atomic fluorine on the Si-terminated (011) surface of IrSi (lattice axes b < a < c), precovered with 5.1 F atoms per nm², slab cell with a surface area of 1.57 nm² | rev-vdW-DF2 (remark: the surface itself rearranges; the layer rearranges into a higher form than its reference, and a lower one may exist; an adsorbed state may be short-lived) | smallest bond length between F of the adsorbate and Si of the surface: 1.60 Å